Simulation summary

Task: estimate the rev-vdW-DF2 result for the reaction Al(EtCp)(CH3)* → Al(CH3)* + (EtCp)* on Al-terminated Ni2Al3(10-11) (remark: this method puts whole depositions too far uphill; an adsorbate's ring lies on the surface, and has nearly left its metal).
Answer: energy change of the surface reaction, each species adsorbed on its own -0.94 eV

Q: What does HSE06-D3(BJ)//r2SCAN+rVV10 give for the etch step (*Si)2(*SiH)SnH + H(g) → (*Si)2SnH2 + *SiH• (H• breaking the Sn-Si dimer bond, from the Sn side; Sn in place of the reacting Si atom) on H-terminated Si(100)-(2×1) (one H per dimer atom) (simulation box with 1.18 nm² in-plane area) (remark: not checked against measurements)?
A: The ΔE_rxn from isolated reactants to product is -0.93 eV.

Task: estimate the optB88-vdW//rev-vdW-DF2 result for the reaction HCl* → Cl* + H* on Al/Cu-terminated θ-CuAl2(101) (remark: not checked against measurements).
Answer: energy change of the surface reaction, each species adsorbed on its own -1.56 eV

Task: estimate the r2SCAN+rVV10 result for the reaction La-O + NH3 → La-NH2 + H-O of one molecule with one La-O bond in amorphous-phase La2Hf2O7 (search over bonds of this kind, lowest result) (remark: this method missed its lab check on reaction energies; a learned potential made the glass; the search is unsure in glasses with a metal; the energy may include a settling of the glass).
Answer: energy change on reaction, starting from the free gas and the gas-free glass (negative when favoured) -0.21 eV

Task: estimate the optB88-vdW//rev-vdW-DF2 result for the reaction Sc(N(CH3)2)* + H* → Sc* + HN(CH3)2* on Sc/Si-terminated ScSi(010) (axes c < a < b) (remark: this method puts whole depositions too far uphill).
Answer: energy change of the surface reaction, each species adsorbed on its own 1.31 eV

Task: estimate the ωB97M-V//r2SCAN+rVV10 result for the reaction O-ZnMe* + O3 → O-Zn(OOOMe)* (oxidant's insertion; following O-H* + ZnMe2 → O-ZnMe* + CH4; the grafted Zn is bonded to one O of the surface) on hydroxylated (101) surface of α-cristobalite SiO2, 4.9 OH nm⁻², all single silanols (slab model with a 1.63 nm² lateral cell) (remark: not checked against measurements).
Answer: energy of reaction, from isolated reactants to product -2.95 eV

Task: estimate the rev-vdW-DF2//r2SCAN+rVV10 result for the reaction Me* + H* → CH4 (ligand's removal by adsorbed hydrogen; following CH4 → Me* + H*) on bare Cu(111) (0.88 nm² cell) (remark: not checked against measurements).
Answer: E_rxn to fully separated products -0.66 eV, reaction energy to the adsorbed products, before desorption -0.76 eV and energy required to desorb the gaseous product 0.10 eV

Q: What does r2SCAN+rVV10//rev-vdW-DF2 give for the reaction Co(cyclo[C(CHCH3)CHCHCHCH])(EtCp)* → Co(EtCp)* + cyclo[C(CHCH3)CHCHCHCH]* on Co(0001) (remark: this method puts whole depositions too far uphill; its magnetic state may differ from rev-vdW-DF2's; an adsorbate's ring lies on the surface, and has nearly left its metal)?
A: The energy change of the surface reaction, each species adsorbed on its own is -0.68 eV.

Q: What does r2SCAN+rVV10//rev-vdW-DF2 give for the reaction Hf(CH2)(CH3)* → Hf(CH3)* + CH2* on Hf/N-terminated HfN(100) (remark: this method puts whole depositions too far uphill)?
A: The energy change of the surface reaction, each species adsorbed on its own is 1.44 eV.

Q: What does rev-vdW-DF2 give for the reaction HCOOH* + Br* → HCOO* + HBr* on Mo(321) precovered with 6.3 Br per nm² (1.11 nm² cell) (remark: not checked against measurements)?
A: The energy change of the surface reaction, each species adsorbed on its own is 1.02 eV.

Task: estimate the r2SCAN+rVV10 result for the reaction SiH2* → SiH* + H* (decomposition of an adsorbed fragment; the group's H moves to a surface Si atom that is two bonds from its site) bridging the two atoms of one dimer (Si and Si) on Si0.5Ge0.5(001)-(2×1) at the Si in-plane lattice parameter (ε = −2.0%), otherwise clean (slab model with a 2.36 nm² lateral cell) (remark: not checked against measurements; one random arrangement of the alloy; the path was followed in a higher electronic state).
Answer: energy change of the reaction 0.08 eV

Task: estimate the RPBE//rev-vdW-DF2 result for the surface reaction CO(ads) → C(ads) + O(ads) on Si-terminated NbSi2(10-12) with 13.7 Si per nm² preadsorbed (slab area 1.53 × 10⁻¹⁴ cm² per cell) (remark: not checked against measurements; the surface itself rearranges; the layer has a lower arrangement that the search missed).
Answer: energy change of the surface reaction, each species adsorbed on its own -1.22 eV

Task: estimate the r2SCAN+rVV10//rev-vdW-DF2 result for the elementary step *Al(CH3CH(CH2)CH3)2Cl → *Al(CH3CH(CH2)CH3)Cl + *CH3CH(CH2)CH3 over the Al-terminated NiAl (100) facet (remark: this method puts whole depositions too far uphill).
Answer: energy change of the surface reaction, each species adsorbed on its own -0.49 eV

Task: estimate the RPBE//rev-vdW-DF2 result for the reaction Zr(CH3CH(CH2)CH3)Cl3* + H* → ZrCl3* + CH3CH(CH3)CH3* on Al-terminated D023-ZrAl3(110) (remark: this method puts whole depositions too far uphill).
Answer: energy change of the surface reaction, each species adsorbed on its own -0.33 eV

Task: estimate the RPBE//rev-vdW-DF2 result for breakdown of Al(CH3)2F already adsorbed on Al/Co-terminated CoAl(110) into Al(CH3)F* and CH3* (remark: this method puts whole depositions too far uphill).
Answer: energy change of the surface reaction, each species adsorbed on its own -0.60 eV

Q: What does RPBE//rev-vdW-DF2 give for the splitting of surface-bound CH3CH2I into surface-bound C2H5 and I on the ruthenium (0001) surface already carrying 1.9 cyclopentadienyl ligands per square nanometer (slab area 1.59 × 10⁻¹⁴ cm² per cell) (remark: not checked against measurements)?
A: The energy change of the surface reaction, each species adsorbed on its own is -1.13 eV.